Os<sub>2</sub>CaO<sub>6</sub> [Pnma]; DFT-r2SCAN; bulk modulus: 151 GPa
Pb5Ti6SnO18 [P4mm]; r2SCAN+rVV10; bulk modulus: 83 GPa
B<sub>14</sub>Se<sub>5</sub> [Cmcm]; r2SCAN+rVV10; bulk modulus: 90 GPa
NaGaH<sub>4</sub> (sodium gallium hydride) [Cmcm]; DFT-r2SCAN; bulk modulus: 16 GPa